compound  space group  case  functional  remark  electron effective mass m* [m_0]  lab value
BiCa4S2Cl  I4/mmm  -  OFR2  doubtful  0.42  -
C6I6  P21/c  -2.25% biaxial strain in the (001) plane  LDA  -  0.67  -
C34H44  P-1  at 0.5 GPa  rVV10  doubtful: the cell isn't fully relaxed  3.89  -
Al2GeSe  I-42d  -0.8% biaxial strain parallel to (001)  optB88-vdW  -  0.10  -
GeClI  Pnma  -  rev-vdW-DF2  -  0.42  -
α-quartz SiO2  P3_221  -  PBEsol  doubtful: the differences between the cells may be largely numerical noise or rounding  0.50  SiO2 (amorphous): electron mass 0.5 m_e (film, tunnelling effective mass, thermally grown thin oxide, Fowler-Nordheim tunnelling)
In2AgF7  R-3m  -  r2SCAN  -  0.42  -
C7H7NO2S4  P21/c  -  rVV10  -  3.43  -
ordered Hg0.2Cd0.8Te  R3m  -  LDA  doubtful: the gap is so narrow that the bands may be inverted  0.03  -
AlBN2  P-4m2  +3% biaxial strain parallel to (110)  LDA  -  0.42  -
AgAlS2  Pna21  +3% uniaxial strain along [001], other dimensions held  HSE12s  -  0.24  -
C14H14N4O6  P-1  pressure: 1 GPa  r²SCAN+D3(BJ)  -  3.76  -
GeSi13  Cm  pressure: 1.5 GPa  GFN1-xTB (tight binding)  doubtful  0.39  -
orthorhombic perovskite MgGeO3  -  -  LDA  -  0.40  -
MgCa5Te5S  Cm  -0.75% biaxial strain parallel to (100)  PBEsol  doubtful  0.36  -
Al2CaTe4  P-42m  -  r²SCAN+rVV10  -  0.23  -
ZrSrN2  I-42d  pressure: 1.5 GPa  LAK  -  0.61  -
Pd3P2O8  P-1  -  r2SCAN  doubtful  1.62  -
Pb2ZrBaO6  P4mm  -  r2SCAN  -  0.22  -
AgK5O2Se  P4/mmm  -2% [001] uniaxial strain  r²SCAN+rVV10  -  1.06  -
C5H9Cl4Hg2NO2  P1  -  r²SCAN+rVV10  -  1.06  -
Ca3AsClBr2  P4/mmm  -  optB88-vdW  -  0.40  -
CaK2Cl4  I4/mmm  -  TPSS  -  0.48  -
C8H18N2Te4  C2/m  pressure: 1 GPa  revTPSS  -  1.42  -